First-principles data

- α-cristobalite SiO₂(101) with a single-silanol density of 4.9 nm⁻², band of the symmetric C-H stretch of CH3 bonded to O (one mode per cell) at the reacting site after the step O-H* + Hf(MeCp)2Me(OMe) → O-Hf(MeCp)2(OMe)* + CH4, 1.6 nm² cell: r²SCAN+rVV10 (remark: not checked against measurements; the product may have lower forms) infrared intensity (per cell, field normal to the surface) 23 km/mol
- amorphous Si3N4 with 4.3 NH2 and 4.3 NH per nm², reaction Ru(tmm)(CO)3 → Ru(tmm)(CO)2* + CO (Ru(tmm)(CO)3 = tricarbonyl(trimethylenemethane)ruthenium) at a full inhibitor layer of hexafluoroacetylacetone (enol) (bound by Hhfac + NH2* → C5HO2F6* + NH3; 1.7 per nm²), less one molecule per cell,, 1.16 nm² cell, gas at 10 Pa: transition-state theory on optB88-vdW//r²SCAN+rVV10 (remark: not checked against measurements; its edge-sharing tetrahedra may be unusually reactive; one patch of a glass that a learned potential made; the slab has a lower form; with estimated vibrations) Arrhenius activation energy of desorption of the gaseous product (250 °C) 0.21 eV, log10 of the rate constant of desorption of the gaseous product in s⁻¹ (250 °C) 12.2
- MoOCl₄(ads) on TiN(111) with oxygen termination (1 ML, next nitrogen sites) and an H:O ratio of 1:3 in the terminating layer, H being bound to O, coverage 1.08 per nm², intact: r²SCAN+rVV10 (remark: not checked against measurements; an idealized termination; a bond of the surface opens) adsorption energy (negative if bound) -2.18 eV
- otherwise H-covered Si(001)-2×1 under +1.5% in-plane strain, reaction Cl* + H* → HCl(g) (recombinative desorption) with one atom from each of two neighbouring top atoms that aren't dimerised (SiH-Cl and SiH-H), 2.44 nm² cell: rev-vdW-DF2//r²SCAN+rVV10 (remark: r2SCAN+rVV10 missed its lab check on barriers; a lower path may exist) activation barrier 1.99 eV, reverse barrier (from the adsorbed products) 1.20 eV
- the aqueous cleavage of the Si-N bond of Si(OSiH3)3-NHSiH3 (a cluster model of silicon oxynitride) by HF with H3O⁺, 3 further explicit waters, etchant at 1 mol/L, its parts already together, associative path: LC-ωPBE-D3(BJ)/SMD//B3LYP-D4 (remark: this method missed its lab check; ωB97M-V's Si-N barriers are far below those from measured etch rates) Gibbs energy barrier at 25 °C (largest rise from the reactants or any minimum reached first) 36.7 kJ/mol, log10 of the Eyring rate per bond in s⁻¹ (25 °C, 1 mol/L of preassociated etchant) 6.4
- amorphous In-Ga-O with In:Ga = 1:2, Ga atom (neighbours O at 1.88, 1.90, 1.94, 1.97 and 2.19 Å; nearest metal In at 3.12 Å; 3.05 Å from the defect) at an O vacancy holding two H (charge +1; as two H on metals; the missing O was bonded to 1 In and 2 Ga; nearest metals Ga at 1.8 Å, In at 2.4 Å, In at 3.1 Å, Ga at 3.3 Å and Ga at 3.4 Å): r²SCAN (remark: a learned potential made the glass; this form is never the stable one in HSE06) net s spin on the atom (in its PAW sphere) -0.001 electrons, net p spin on the atom (in its PAW sphere) -0.001 electrons, net d spin on the atom (in its PAW sphere) 0.002 electrons
- gaseous Ir(OH)2⁺, singlet, cation of: dihydroxoiridium: B2GP-PLYP-D3(BJ)//ωB97X-D3(BJ) electronic energy of the triplet relative to the singlet 0.41 eV, electronic energy of the quintet relative to the singlet 0.81 eV
- a-InGaZnO (In:Ga:Zn = 5:1:3), O atom (bonded to 2 In, 1 Ga and 1 Zn at 1.85 to 2.34 Å), defect-free, quenched sample 1: r²SCAN (remark: such values missed their lab check; a learned potential made the glass) quadrupole coupling C_Q of ¹⁷O -2.70 MHz, field-gradient asymmetry η 0.78
- a-InGaZnO (In:Ga:Zn = 1:4:1), O vacancy (charge +1; the missing O was bonded to 3 Ga; nearest metals Ga at 1.8 Å, Ga at 2.0 Å, Ga at 2.2 Å, Ga at 3.1 Å and Zn at 3.1 Å): LAK on r²SCAN geometries (remark: not checked against measurements; a learned potential made the glass; it may ionize in a larger cell; this form is never the stable one in HSE06) standard deviation of the whole ESR pattern from In, Ga and H hyperfine splittings 100.6 mT, standard deviation of the whole ESR pattern from In, Ga and H hyperfine splittings (without the nucleus that adds most) 21.8 mT, participation ratio of the spin (as a share of a cell of about 170 atoms) 0.041
- monoclinic HfO2 (space group P21/c), Mo migration by the interstitial mechanism, path: the lowest for long-range travel along one line, charge +2: HSE (remark: a rival form or path lies close; the supercell may bias an open shell's anisotropy; not checked against measurements) slope of the migration barrier with tensile biaxial strain in the (001) plane -126 meV/%, slope of the migration barrier with tensile strain under uniaxial stress along [100] -113 meV/%
- gaseous ReO(OH)⁺, quartet, cation of: hydroxooxorhenium: ωB97X-D3(BJ) harmonic wavenumber (mode 1 of 6 in ascending order) 187 cm-1, harmonic wavenumber (mode 2 of 6 in ascending order) 572 cm-1, harmonic wavenumber (mode 3 of 6 in ascending order) 650 cm-1, harmonic wavenumber (mode 4 of 6 in ascending order) 850 cm-1, harmonic wavenumber (mode 5 of 6 in ascending order) 1133 cm-1, harmonic wavenumber (mode 6 of 6 in ascending order) 3802 cm-1
- Ru(0001) surface reaction between an adsorbed hfac ligand and N₂H₄* that produces H(hfac)* and NH₂NH*, Hhfac: hexafluoroacetylacetone (enol), hfac: hexafluoroacetylacetonate: harmonic transition-state theory on rev-vdW-DF2 (remark: this method missed its lab check on barriers) log10 of the backward rate constant in s⁻¹ (300 °C, per site at unit coverages) 8.5
- gas-phase reaction InMe2(NMe2) → InMe(NMe2) + Me: a collision-limit estimate on ωB97M-V//PBE0-D3(BJ) (remark: not checked against measurements) log10 of an upper bound on the high-pressure rate constant in s⁻¹ (200 °C) -11.8, log10 of an upper bound on the high-pressure rate constant in s⁻¹ (300 °C) -6.5, log10 of an upper bound on the high-pressure rate constant in s⁻¹ (400 °C) -2.8
- ionizing electron–GeH₂(NH₂) collision producing GeH₂ + NH₂⁺ + 2e in the gas phase: CCSD(T)//ωB97X-D3(BJ) (remark: not checked against measurements) thermochemical threshold energy at 0 K 13.65 eV
- GaP, As at an interstitial site (Asᵢ), with the pure elements as reservoirs: r²SCAN with HSE06 band edges (remark: a lower state may be missing; not checked against measurements) formation energy with Fermi level in mid gap 4.34 eV, most stable charge with Fermi level in mid gap 0.00 e
- B₄C (space group No. 8), Fe at an interstitial site (Feᵢ), with the pure elements as reservoirs: rev-vdW-DF2 with HSE06 band edges (remark: a lower state may be missing; not checked against measurements) formation energy with Fermi level in mid gap 3.54 eV, most stable charge with Fermi level in mid gap 0.00 e
- isolated Y⁰–Cs⁰ atom pair, lowest electronic state found, relative to the separate atoms: scalar-relativistic Hartree-Fock (remark: not checked against measurements) interaction energy (2.4 Å apart) 3.707 eV, interaction energy (2.6 Å apart) 2.140 eV, interaction energy (2.8 Å apart) 1.247 eV, interaction energy (3 Å apart) 0.705 eV, interaction energy (3.25 Å apart) 0.301 eV
- aqueous oxidation of the Si-Si bond of SiH2(OH)-SiH2BH3⁻ (a cluster model of boron-doped silicon) by HO2⁻, 3 further explicit waters, etchant at 1 mol/L, multistep oxidation: DLPNO-CCSD(T)/CBS//B3LYP-D4 plus ωB97M-V/SMD solvation (remark: this method missed its lab check; the change with temperature is unreliable; continuum solvation is poor at so high a charge) log10 of the Eyring rate per bond in s⁻¹ (80 °C, 1 mol/L of etchant) 5.1
- 5-layer stack of MoS2 in AbA BaB CbC BcB CbC stacking, sites lettered from the bottom, anions in capitals: rev-vdW-DF2 with spin-orbit coupling (remark: not checked against measurements) conduction band minimum relative to the vacuum above (at 0.53 of the way from Γ to K) -4.595 eV, share of the conduction band minimum on layer 1 from the bottom 4 %, share of the conduction band minimum on layer 2 from the bottom 15 %, share of the conduction band minimum on layer 3 from the bottom 37 %, share of the conduction band minimum on layer 4 from the bottom 30 %, share of the conduction band minimum on layer 5 from the bottom 14 %
- reaction SiCl2SiCl3* → SiCl3* + SiCl2* on Si-terminated tetragonal MoSi2(112) precovered with 7.3 N per nm², 1.24 nm² cell: r²SCAN+rVV10//rev-vdW-DF2 (remark: the same calculation in rev-vdW-DF2 missed its lab check on clean surfaces' barriers; the surface itself rearranges; the layer rearranges into a lower form than its reference; the layer has a lower arrangement that the search missed; may include a further rebuilding of the surface; a lower path, on which other bonds change too, may exist) reverse activation barrier from the separately adsorbed products 1.37 eV
- Rh(CH₂CHCH₂)₂* → Rh(CH₂CHCH₂)(CH₂CCH₂)* + H* step on the Si-terminated RhSi(011) slab (MnP prototype, axes b < a < c): harmonic transition-state theory on RPBE//rev-vdW-DF2 (remark: the barrier may be too low, as DFT didn't follow the whole path) log10 of the forward rate constant in s⁻¹ (200 °C) 1.8, log10 of the forward rate constant in s⁻¹ (300 °C) 3.9, log10 of the forward rate constant in s⁻¹ (400 °C) 5.3, log10 of the backward rate constant in s⁻¹ (300 °C, per site at unit coverages) 2.3
- bare amorphous InGaZnO4, C atom (bonded to 2 H, C and Al, and to Zn of the surface) of intact adsorbed AlEt3, coverage 0.86 per nm²: HSE06 ΔSCF on r²SCAN+rVV10 geometries (remark: not checked against measurements; one small patch, and a learned potential made the glass; at best metastable, as a reacted form is lower) core-level C 1s binding-energy shift (relative to C bonded to 2 H, C and Al in gaseous AlEt3) 0.85 eV
- amorphous In-Zn oxide (In:Zn = 1:3), O atom (neighbours Zn at 1.90 Å (which has 4 O), In at 2.12 Å (5 O), Zn at 2.17 Å (5 O), In at 2.18 Å (6 O)), defect-free, quenched sample 3: r²SCAN (remark: not checked against measurements; a learned potential made the glass) initial-state O 1s binding-energy shift (relative to its element's mean in the defect-free film) 0.27 eV
- amorphous In-Ga-Zn oxide (In:Ga:Zn = 1:2:1), In atom (neighbours O at 2.10, 2.10, 2.11, 2.16 and 2.28 Å; nearest metal Zn at 2.91 Å; 2.39 Å from the defect) at an O vacancy (charge +1; the missing O was bonded to 1 In, 2 Ga and 1 Zn; nearest metals Ga at 1.8 Å, In at 2.4 Å, Ga at 2.4 Å, Zn at 2.4 Å and Ga at 3.5 Å): r²SCAN (remark: not checked against measurements; a learned potential made the glass; this method's Ga and In couplings were 30 to 70% too small in two measured radicals; the isotropic part lacks core polarization; this form is never the stable one in HSE06) isotropic ¹¹⁵In hyperfine coupling 122 MHz, principal ¹¹⁵In hyperfine value (smallest in size) 114 MHz, principal ¹¹⁵In hyperfine value (middle in size) 115 MHz, principal ¹¹⁵In hyperfine value (largest in size) 136 MHz